First-principles data

BaPdSbO6 (space group P312), neutral O vacancy, 27-atom cell, from the pure elements by BLYP (remark: doubtful: it includes the strain energy of another functional's geometry) -> energy of formation 0.57 eV
ZrCoSiGe (space group R3m), As_Si, 25% As doping by r2SCAN -> density of states within about 0.4 eV of the Fermi energy 0.491 states/eV per atom
HfPdAu₂(001) surface (space group Pmmn), thickness t = 15.0 Å by HISS -> WF 4.54 eV
Si₈Se₃S (space group Cm) by rev-vdW-DF2 (remark: doubtful: it relaxed to a cell whose proportions differ from the given one's by over 8%) -> K_0 39 GPa